r²SCAN+rVV10 predicts that the (001) face of NaLiBi [Pmmn] has a workfunction of 2.77 eV.
r²SCAN+rVV10 gives the (20-1) face of Au2TlSb2 [C2/m] a workfunction of 4.16 eV.
r²SCAN gives the (501) face of TaW4 [I4/m] a workfunction of 4.20 eV.
r²SCAN gives the (112) surface of YIrCd2 [Cmcm] a workfunction of 3.84 eV.